[DFT-PBEsol] CaZnGe (space group No. 194): density of states within about 0.2 eV of the Fermi energy = 0.201 states/eV per atom, intraband plasma frequency ω_p (isotropic average) = 1.718 eV, intraband plasma frequency ω_p (E ∥ ab) = 1.968 eV, bare c-axis plasma frequency ω_p,c = 1.052 eV, orientation-averaged ρλ product = 82.01 10⁻¹⁶ Ω m², ρ_0λ within the basal plane = 73.28 10⁻¹⁶ Ω m²
[DFT-PBEsol] MgZnSi (space group No. 216), in the unit cell of MgZnGa: density of states within about 0.2 eV of the Fermi energy = 0.189 states/eV per atom, mean magnitude of the group velocity on the Fermi surface = 7.746 10⁵ m/s, intraband plasma frequency ω_p (isotropic average) = 3.972 eV, orientation-averaged ρλ product = 24.86 10⁻¹⁶ Ω m²
[DFT-PBEsol] CaAuLi (space group No. 44): density of states within about 0.2 eV of the Fermi energy = 0.478 states/eV per atom
[DFT-r2SCAN] CaMgZnAl (space group No. 216): density of states within about 0.2 eV of the Fermi energy = 0.279 states/eV per atom, mean magnitude of the group velocity on the Fermi surface = 10.01 10⁵ m/s
[TPSS] InGa₃NSb₃ (space group No. 8): density of states within about 0.2 eV of the Fermi energy = 0.375 states/eV per atom
[DFT-HSE06] LaRu₂Ge₂ (space group No. 139): density of states within about 0.2 eV of the Fermi energy = 0.307 states/eV per atom
[DFT-HSE06] VMo (space group No. 221): density of states within about 0.2 eV of the Fermi energy = 0.498 states/eV per atom, mean magnitude of the group velocity on the Fermi surface = 8.714 10⁵ m/s
[DFT-r2SCAN] HgWN2 (space group P63/mmc): density of states within about 0.2 eV of the Fermi energy = 0.375 states/eV per atom